compound & case & theory & remark & initial-state ΔBE(In 1s) vs. the In mean in the defect-free film [eV] & initial-state indium 1s core-electron binding energy minus that of the same atom without the defect [eV] \\
\hline
amorphous InGaZnO$_4$ generated with a cooling rate of 270 K/ps & In atom (bonded to 5 O; to 6 O without the defect; 2.19 Å from the defect) at an O vacancy (charge +2; the missing O was bonded to 3 In and 1 Ga; nearest metals In at 2.2 Å, In at 2.3 Å, Ga at 2.3 Å, In at 2.7 Å and In at 3.4 Å) & DFT-r2SCAN & not checked against measurements; a learned potential made the glass; the structure isn't a minimum in HSE06; without the cell's charged background, about 0.2 eV higher per unit of positive charge; with the core hole its sign may differ & 0.81 & 0.46 \\